According to HSE06 hybrid DFT, ordered Na0.75Li0.25ReO4 (P-43m) has a theoretical band gap including spin-orbit coupling of 6.23 eV, a mass density of 2.45 g/cm^3 and a signed distance to the hull of all other phases (positive above) of 2 meV/atom.